Simulation summary

Cd2MgHg2ZnS6 in Cm; WC; alloy formation enthalpy from the Cm parent compounds Cd$_{2}$Hg$_{3}$ZnS$_{6}$ and Cd$_{2}$Mg$_{3}$ZnS$_{6}$: -0.386 meV/atom